Simulation summary

According to PBE0-D3(BJ)//ωB97X-D3(BJ), electron-impact cracking of TeCl(SH) gas to TeCl⁺ + SH + 2e⁻ (remark: not checked against measurements) has a thermochemical threshold energy at 0 K of 11.11 eV.
According to r2SCAN-D4//ωB97X-D3(BJ), the gas-phase dissociative ionization e⁻ + HfCl(NMe2) → Hf(NMe2) + Cl⁺ + 2 e⁻ (remark: not checked against measurements; the spin-orbit correction may lower a closed shell slightly too much) has a thermochemical threshold energy at 0 K of 18.37 eV.
At the r2SCAN-D4//ωB97X-D3(BJ) level, dissociative electron ionisation of an isolated MoCl3Br molecule into MoCl3⁺, atomic bromine and 2 outgoing electrons (remark: not checked against measurements) shows a thermochemical threshold energy at 0 K of 11.85 eV.
According to ωB97M-V//ωB97X-D3(BJ), the gas-phase dissociative ionization e⁻ + IrCp(CO)(PMe3) → IrCp(CO)⁺ + PMe3 + 2 e⁻ (remark: not checked against measurements) has a thermochemical threshold energy at 0 K of 9.96 eV.
According to PBE0-D3(BJ)//ωB97X-D3(BJ), the reaction GaF2(OH)(g) + e⁻ → GaF2(g) + OH⁺(g) + 2e⁻ (remark: not checked against measurements) has a thermochemical threshold energy at 0 K of 17.02 eV.
At the PBE0-D3(BJ)//ωB97X-D3(BJ) level, the reaction NbF5(OH2)(g) + e⁻ → NbF4(OH2)(g) + F⁻(g) (remark: not checked against measurements) shows a thermochemical threshold energy at 0 K of 2.02 eV.
At the B2GP-PLYP-D3(BJ)//ωB97X-D3(BJ) level, the TiF2(NH3) + F⁺ + 2e⁻ channel in the electron ionization of gas-phase TiF3(NH3) (remark: not checked against measurements) shows a thermochemical threshold energy at 0 K of 23.51 eV.
According to r2SCAN-D4//ωB97X-D3(BJ), the gas-phase dissociative ionization e⁻ + Al(OiPr)3 → Al(OiPr)2 + OiPr⁺ (rearranged) + 2 e⁻ (remark: not checked against measurements) has a thermochemical threshold energy at 0 K of 10.41 eV.
At the CCSD(T)//ωB97X-D3(BJ) level, the electron-induced dipolar dissociation of gaseous SiFClBr2 into Cl⁻ and SiFBr2⁺ (remark: not checked against measurements) shows a thermochemical threshold energy at 0 K of 9.05 eV.
At the B2GP-PLYP-D3(BJ)//ωB97X-D3(BJ) level, the gas-phase dissociative ionization e⁻ + Si(iPr)F2 → Si(iPr)F + F⁺ + 2 e⁻ (remark: not checked against measurements) shows a thermochemical threshold energy at 0 K of 22.62 eV.
At the r2SCAN-D4//ωB97X-D3(BJ) level, the gas-phase dissociative electron attachment e⁻ + tBuI → tBu + I⁻ (parent molecule: tert-butyl iodide) (remark: not checked against measurements) shows a thermochemical threshold energy at 0 K of -0.93 eV.
According to ωB97M-V//ωB97X-D3(BJ), the SiF2Br + Br⁺ + 2e⁻ channel in the electron ionization of gas-phase SiF2Br2 (remark: not checked against measurements) has a thermochemical threshold energy at 0 K of 15.79 eV.
At the B2GP-PLYP-D3(BJ)//ωB97X-D3(BJ) level, the gas-phase dissociative electron attachment e⁻ + TeCl(NMe2) → TeCl⁻ + NMe2 (remark: not checked against measurements) shows a thermochemical threshold energy at 0 K of -0.26 eV.
According to PBE0-D3(BJ)//ωB97X-D3(BJ), dissociative electron ionisation of an isolated GeHF2Cl molecule into GeHFCl⁺, atomic fluorine and 2 outgoing electrons (remark: not checked against measurements) has a thermochemical threshold energy at 0 K of 13.76 eV.
At the CCSD(T)//ωB97X-D3(BJ) level, the gas-phase ion-pair formation e⁻ + SrI → Sr⁺ + I⁻ + e⁻ (remark: not checked against measurements; the neutral has a lower form) shows a thermochemical threshold energy at 0 K of 5.50 eV.
At the r2SCAN-D4//ωB97X-D3(BJ) level, the electron-induced dipolar dissociation of gaseous GeBr2I into Br⁻ and GeBrI⁺ (remark: not checked against measurements) shows a thermochemical threshold energy at 0 K of 7.59 eV.
According to B2GP-PLYP-D3(BJ)//ωB97X-D3(BJ), the gas-phase ion-pair formation e⁻ + SiHCl3 → SiCl3⁺ + H⁻ + e⁻ (remark: not checked against measurements) has a thermochemical threshold energy at 0 K of 11.13 eV.
According to r2SCAN-D4//ωB97X-D3(BJ), the gas-phase ion-pair formation e⁻ + SeCl(OMe) → SeCl⁻ + OCH3⁺ (rearranged) + e⁻ (remark: not checked against measurements) has a thermochemical threshold energy at 0 K of 7.28 eV.
According to r2SCAN-D4//ωB97X-D3(BJ), the reaction GeHBr3(g) + e⁻ → GeHBr2(g) + Br⁻(g) (remark: not checked against measurements) has a thermochemical threshold energy at 0 K of -0.10 eV.
At the r2SCAN-D4//ωB97X-D3(BJ) level, the gas-phase ion-pair formation e⁻ + CoO(OH)2 → CoO(OH)⁺ + OH⁻ + e⁻ (remark: not checked against measurements; a ground state's spin is unsure) shows a thermochemical threshold energy at 0 K of 11.50 eV.
At the r2SCAN-D4//ωB97X-D3(BJ) level, the gas-phase dissociative ionization e⁻ + PMe2(NEt2) → PMe(NEt2) + CH3⁺ + 2 e⁻ (remark: not checked against measurements) shows a thermochemical threshold energy at 0 K of 12.78 eV.
According to ωB97M-V//ωB97X-D3(BJ), Br atom elimination from SeOBr2 upon gas-phase electron capture to leave the SeOBr⁻ anion (remark: not checked against measurements; a ground state's spin is unsure) has a thermochemical threshold energy at 0 K of -0.74 eV.
At the r2SCAN-D4//ωB97X-D3(BJ) level, the gas-phase dissociative electron attachment e⁻ + GeMe3(NSi2H6) → GeMe2(NSi2H6)⁻ + CH3 (remark: not checked against measurements) shows a thermochemical threshold energy at 0 K of 1.28 eV.
At the PBE0-D3(BJ)//ωB97X-D3(BJ) level, the electron-induced dipolar dissociation of gaseous CHF2O into O⁻ and CHF2⁺ (parent molecule: difluoromethoxy radical) (remark: not checked against measurements) shows a thermochemical threshold energy at 0 K of 11.67 eV.
According to B2GP-PLYP-D3(BJ)//ωB97X-D3(BJ), the gas-phase dissociative ionization e⁻ + ZrCp(NMe2)2 → Zr(NMe2)2⁺ + Cp + 2 e⁻ (remark: not checked against measurements) has a thermochemical threshold energy at 0 K of 9.98 eV.
At the B2GP-PLYP-D3(BJ)//ωB97X-D3(BJ) level, the reaction NbS2(g) + e⁻ → NbS(g) + S⁻(g) (remark: not checked against measurements) shows a thermochemical threshold energy at 0 K of 3.20 eV.
According to ωB97M-V//ωB97X-D3(BJ), the gas-phase dissociative electron attachment e⁻ + La(iPr-fmd) → La⁻ + iPr-fmd (iPr-fmd: N,N'-diisopropylformamidinato) (remark: not checked against measurements; a ground state's spin is unsure; an atom's spin-orbit lowering may be too small) has a thermochemical threshold energy at 0 K of 4.29 eV.
According to ωB97M-V//ωB97X-D3(BJ), H atom elimination from CHI3 upon gas-phase electron capture to leave the CI3⁻ anion (remark: not checked against measurements) has a thermochemical threshold energy at 0 K of 1.52 eV.
According to ωB97M-V//ωB97X-D3(BJ), the gas-phase dissociative ionization e⁻ + SnFI → SnI + F⁺ + 2 e⁻ (remark: not checked against measurements) has a thermochemical threshold energy at 0 K of 22.37 eV.
At the r2SCAN-D4//ωB97X-D3(BJ) level, the gas-phase reaction e + Ge(SH) → Ge⁺ + SH + 2e (remark: not checked against measurements) shows a thermochemical threshold energy at 0 K of 11.39 eV.
According to PBE0-D3(BJ)//ωB97X-D3(BJ), the gas-phase dissociative ionization e⁻ + ZnEt(NHtBu) → ZnEt⁺ + NHtBu + 2 e⁻ (remark: not checked against measurements) has a thermochemical threshold energy at 0 K of 10.14 eV.
At the r2SCAN-D4//ωB97X-D3(BJ) level, the SiCl2(NSi2H6) + Cl⁺ + 2e⁻ channel in the electron ionization of gas-phase SiCl3(NSi2H6) (remark: not checked against measurements) shows a thermochemical threshold energy at 0 K of 17.66 eV.